amorphous InGaZnO4 generated with a cooling rate of 270 K/ps, O atom (bonded to 1 In, 1 Ga and 1 Zn; 3.76 Å from the defect) at an O vacancy (charge +2; the missing O was bonded to 1 In and 2 Zn; nearest metals Zn at 2.6 Å, Zn at 2.7 Å, In at 3.1 Å, Zn at 3.5 Å and Ga at 3.6 Å) | LAK on r²SCAN geometries (remark: such values missed their lab check; a learned potential made the glass; includes a lasting rearrangement of the glass) | oxygen-17 quadrupolar coupling C_Q: 3.42 MHz